Simulation summary

crystal  space group  functional  remark  ΔE_mix vs. Fm-3m LuN and Fm-3m LaN [meV per atom]
La3LuN4  Pm-3m  LDA  doubtful: the cell and its end members may not have kept one structure  133.9